DFT results

Task: estimate the PBEsol on r²SCAN+rVV10 geometries result for perovskite-type KTaO3 ((110) film at 0% biaxial strain, space group Pm-3m, pseudocubic axes a ≤ b) (remark: not checked against measurements).
Answer: site-averaged aa component of the K Born effective charge tensor 1.15 e, mean Born charge of potassium in the b direction 1.15 e, ⟨Z*cc⟩ of K 1.15 e, site-averaged aa component of the Ta Born effective charge tensor 8.75 e, mean Born charge of tantalum in the b direction 8.75 e and ⟨Z*cc⟩ of Ta 8.75 e